First-principles data

Formula & Symmetry & Method & Occupation n_4d per Ag atom & Ag 4d-band center vs. VBM (occupied states) [eV] & Occupation n_5d per Os atom & Os 5d-band center vs. VBM (occupied states) [eV] & Occupation n_3p per Cl atom & Cl 3p-band center vs. VBM (occupied states) [eV] \\
\hline
orthorhombic OsAg$_3$Cl$_8$ & C222, #21 & r2SCAN+rVV10 & 9.8 & -2.59 & 6.0 & -3.97 & 5.4 & -3.41 \\